DFT results

1. Er2Fe2RhSn5 [Ibam]: DFT-PBE lattice constant a 10.20 Å, lattice constant b 13.21 Å, lattice constant c 6.185 Å